Computed values

| compound | space group | system | method | remark | lanthanum-139 principal hyperfine constant closest to zero [MHz] | lanthanum-139 principal hyperfine constant A<sub>2</sub> (second largest in magnitude) [MHz] | ¹³⁹La A-tensor principal component (largest in magnitude) [MHz] |
|---|---|---|---|---|---|---|---|
| hexagonal La2O3 | P-3m1 | Ge on La's site next to Si on La's site, charge -1, spin 1/2, about C1 symmetry, nucleus: La with 7 O at 2.36 to 2.80 Å, 3.41 Å from the atom with the most spin | HSE | this charge is never the stable one; the isotropic part lacks core polarization | -3.32 | -11.7 | -12.9 |